According to r2SCAN+D3(BJ), trigonal Te (space group P3221) has a CBM effective mass of 0.06 m_e. Experiment gives it an electron mass of 0.08 m_e.
According to r2SCAN+rVV10, Mo4S3Te5 (space group Cm, #8) (under uniaxial strain of -3.6% in the [010] direction) has a CBM effective mass of 0.60 m_e.